Calculated properties

SnSi<sub>3</sub> in P3m1, trigonal (external pressure of 2 GPa) was studied in DFT-PBEsol, where its V/N equals 22.7 A^3/atom.